gaseous CCl2, name: dichloromethylene by ωB97M-V//ωB97X-D3(BJ) -> energy of the optimised cation relative to the vertically ionised molecule -0.89 eV, energy change on structural relaxation of the anion after vertical electron attachment -0.35 eV